Cu2NiWO5 (P4/nmm)
functional: r²SCAN+U
calculated band gap: 0.00 eV

CaMnBeP₂ (P2₁/m)
functional: HSE
calculated band gap: 1.14 eV

NaSnTe (P-3m1)
functional: HSE06 with spin-orbit coupling
calculated band gap: 0.24 eV

Rb₃Cu₂O₅ (Cmcm)
functional: r²SCANh
calculated band gap: 2.13 eV

BiHfTaO6 (Pna21)
functional: HSE
calculated band gap: 4.88 eV

KNbMoO6 (P4bm)
functional: HSE
calculated band gap: 1.71 eV

BNH₃F₃ (R3m)
functional: GW (G0W0 from r²SCAN)
calculated band gap: 12.57 eV

AgSbSe (Pbca)
functional: r²SCAN+rVV10
calculated band gap: 0.33 eV

Mo₅O₁₄Cl₂ (P2₁)
functional: HSE
calculated band gap: 2.88 eV

ScFe₆Si₆ (P6/mmm)
functional: GGA-PBEsol
calculated band gap: 0.00 eV

Pb₃Ti₂O₇ (I4/mmm)
functional: HSE
calculated band gap: 2.65 eV

YScO₂(O₂) (Imma)
functional: r²SCAN
calculated band gap: 3.11 eV